Computed values

Formula & Space group & System & Method & Result \\
\hline
S & Pnnm & biaxial ε$_∥$ = -3%, (001) plane & r²SCANh & calculated E$_g$^dir 3.098 eV \\
Sr$_2$GeO$_4$ & Fddd & -0.8% uniaxial strain parallel to [100] & r2SCAN meta-GGA & lattice parameter a 6.534 Å; unit cell dimension b 10.51 Å; c 13.10 Å; crystallographic density D$_x$ 4.606 g/cm^3; avg. NN distance r$_{NN}$ 1.973 Å; shortest center-to-vertex distance in the O coordination polyhedron 1.770 Å \\